DFT results

Task: estimate the r2SCAN+U, harmonic result for CuCr2O4 (copper chromium oxide) (I41/amd) (element: Cu).
Answer: one-dimensional root-mean-square displacement of copper at 298 K from r2SCAN+U 0.111 Å